DFT results

Compound	System	Method	r<sub>min</sub>(Sc–O), leaving ligand, reactant [Å]	Longest scandium-oxygen distance to the departing ligand in the reactant [Å]	Σ(Wiberg-Mayer bond orders) to the leaving ligand	Q<sub>Bader</sub>(L), L = leaving ligand, reactant geometry [e]	D<sub>e</sub> to unrelaxed fragments [kJ/mol]
the gas-phase reaction Sc(tfac)3 → Sc(tfac)2 + tfac	tfac: trifluoroacetylacetonato	PBE0-D3(BJ)	2.088	2.092	0.84	-0.75	596